{"compound": "LaPd2Al", "space_group": "Pnma, #62", "system": "(101) facet", "method": "r2SCAN", "surface energy σ [J m-2]": 1.04}
{"compound": "MgHgGeS4", "space_group": "I-4, #82", "system": "(001) facet, same orientation, cut at a different position", "method": "r2SCAN+rVV10", "remark": "may be polar", "surface energy σ [J m-2]": 1.32}
{"compound": "CrB-type yttrium monosilicide", "space_group": "Cmcm, #63", "system": "(010) facet", "method": "PBE", "surface energy σ [J m-2]": 1.02}
{"compound": "CsCo2P2", "space_group": "I4/mmm, #139", "system": "(001) facet, spin-unpolarized", "method": "r2SCAN+rVV10", "surface energy σ [J m-2]": 0.49}